crystal & symmetry & system & theory & remark & result & experiment \\
\hline
KLaTa2O6 & Fm-3m & Sr substituting for K, 1 in 4 & r²SCAN & - & density of states within about 0.4 eV of the Fermi energy 0.300 states/eV per atom & - \\
In6GaTe4Se3 & Cm & neutral Se-on-Te antisite (site 2 of 4), 42-atom cell & r²SCAN & - & density of states within about 0.4 eV of the Fermi energy 0.366 states/eV per atom & - \\
GeCu2O4 & Fddd & - & r²SCAN & - & unit-cell parameter a 7.879 Å; cell parameter along the b axis 7.879 Å; lattice constant c 9.773 Å & - \\
Mg$_{5}$NiO$_{6}$ & No. 12 & neutral magnesium vacancy (site 1 of 3), 36-atom cell & DD-r2SCANH & doubtful & calculated widest gap in the density of states around E$_{F}$ 1.699 eV & - \\
AsBiSc$_{2}$Zr$_{2}$ & No. 107 & - & vdW-DF3-opt2 & - & density of states within about 0.4 eV of the Fermi energy 0.879 states/eV per atom & - \\
InAs (indium monoarsenide) & No. 136 & neutral indium vacancy, 32-atom cell & r2SCAN+D3(BJ) & - & calculated widest gap in the density of states around E$_{F}$ 0.388 eV; calculated ε(lowest unoccupied) − ε(highest occupied) 0.000 eV & undoped InAs (F-43m): band gap = 0.35 eV (298 K) \\
Nb$_{2}$Ru$_{6}$VZn$_{3}$ & No. 71 & - & GGA-PBEsol & - & longitudinal sound velocity v$_{l}$ (polycrystalline) 5.893 km s⁻¹; polycrystalline transverse sound velocity 2.881 km s⁻¹; Θ$_{D}$ (elastic) 401.0 K & - \\
Ca$_{4}$PSn & No. 123 & - & r²SCAN & - & unit-cell parameter a 5.074 Å; lattice constant c 7.190 Å & - \\
AgAl$_{3}$Cu$_{4}$ & No. 51 & cadmium substitutional on silver, 1 in 4 & r2SCAN+SOC & doubtful: it includes the strain energy of another functional's geometry & energy of substitution 0.3 eV & - \\
MgPb$_{4}$S$_{5}$ & No. 71 & neutral sulfur vacancy (site 3 of 3), 30-atom cell & GW (G0W0 from r2SCAN) & - & calculated widest gap in the density of states around E$_{F}$ 0.999 eV; calculated ε(lowest unoccupied) − ε(highest occupied) 0.999 eV & - \\
Hf2IrCo2 & P4/mbm & - & DFT-LDA & - & calculated bandgap energy 0.0 eV & - \\
Mg2SeTe & R3m & (11-20) surface, 19.7 Å film & TASK & - & calculated E$_{g}$^dir 4.135 eV & - \\
BC$_{3}$Hf$_{4}$ & No. 221 & neutral hafnium vacancy (next to 2 B and 4 C), 32-atom cell, from the pure elements & PET-OMat-S (machine-learned potential) & - & E$_{f}$ 8.5 eV & - \\
YCuO3 & Pnma & (100) surface, 12.4 Å film & GGA-PBEsol & - & E$_{surf}$ 1.1 J m⁻² & - \\
Ba2SnBi2 & Cmc21 & - & GGA-PBEsol & - & G$_{VRH}$ 13.12 GPa; Hill-averaged Young's modulus 33.86 GPa; isotropic Poisson ratio (VRH) 0.290; longitudinal sound velocity v$_{l}$ (polycrystalline) 2.522 km s⁻¹; polycrystalline transverse sound velocity 1.371 km s⁻¹; Θ$_{D}$ (elastic) 134.8 K & - \\
(100) CdHgOSe surface & No. 29 & 16.7 Å film & DFT-LDA & - & E$_{vac}$ − E$_{VBM}$ 5.6 eV & - \\
(010) AgGaSTe surface & No. 9 & 4.2 Å film & r²SCAN & - & E$_{surf}$ 0.3 J m⁻² & - \\
ScSe$_{4}$Y$_{4}$ & No. 87 & - & SevenNet-l3i5 (machine-learned potential) & - & bulk elastic modulus 71 GPa & - \\
CsS$_{3}$Sn & No. 2 & - & r2SCAN+rVV10+SOC & - & calculated bandgap energy 2.2 eV & band gap = 2.44 eV (triclinic) \\
AsSc$_{2}$Se & - & thin film exposing the (11$\bar{2}$0) face, about 10 Å thick ({110} on the underlying cubic axes) & GGA-PBEsol & - & electron work function 3.5 eV & - \\
Cd2Zn3S2Se3 & R3m & (11-20) surface, 4.0 Å film & GGA-PBEsol & - & E$_{vac}$ − E$_{VBM}$ 5.9 eV & - \\
(110) BiIrTh surface & No. 216 & 7.2 Å film & HISS & doubtful: the k-points may have missed a band edge, or a crossing of bands & calculated bandgap energy 0.2 eV & - \\
C$_{2}$Ge$_{3}$SiSn$_{2}$ & No. 6 & - & r²SCAN & - & ⟨d$_{NN}$⟩ for Ge 2.100 Å; ⟨d$_{NN}$⟩ for Sn 2.445 Å & - \\
haradaite (O$_{7}$Si$_{2}$SrV) & - & sulfur substitutional on oxygen (site 4 of 4), 1 in 28 & r²SCAN & - & energy of substitution 4.1 eV & - \\
Sc$_{3}$Se$_{2}$Te$_{2}$ & No. 12 & - & r2SCAN-L & - & density of states within about 0.2 eV of the Fermi energy 0.367 states/eV per atom & - \\
double perovskite Br$_{6}$Cs$_{2}$InNa & - & neutral bromine vacancy, 30-atom cell, from the pure elements & r²SCAN & - & E$_{f}$ 2.8 eV & - \\
In5AlAsSb5 & Cm & neutral In-on-Sb antisite (site 4 of 5), 36-atom cell & SG4 & - & calculated ε(lowest unoccupied) − ε(highest occupied) 0.000 eV & - \\
NbB2 & P-3m1 & Cl substituting for B, 1 in 36 & r²SCAN & - & density of states within about 0.4 eV of the Fermi energy 0.325 states/eV per atom & - \\
ZnCdHg2Te4 & Cm & - & PET-OMAD-S (machine-learned potential) & - & highest Γ-point phonon frequency of the simulation cell 176.2 cm⁻¹; mixing energy relative to CdHgTe$_{2}$ and ZnHgTe$_{2}$ in the P3m1 structure -0.966 meV per atom & - \\
(010) PbS$_{2}$Sn surface & No. 59 & 8.8 Å film & HSE & - & calculated E$_{g}$^dir 0.913 eV & - \\
Ga$_{2}$Pd$_{7}$Sc & No. 139 & - & GGA-PBEsol & - & bulk elastic modulus 159 GPa & - \\
(100) IrLaPRhSn surface & No. 129 & 4.1 Å film & PBEsol+DMFT & - & maximum dynamically screened moment of a d shell in the paramagnetic state 0.059 Bohr magnetons; maximum equal-time d-shell moment 1.192 Bohr magnetons; quasiparticle mass renormalization 1.038 & - \\